{"compound": "RhCo", "space_group": "P-6m2", "system": "(11-20) face, 6.6 Å slab", "method": "DFT-PBE", "net magnetic moment μ [μB/atom]": 1.40}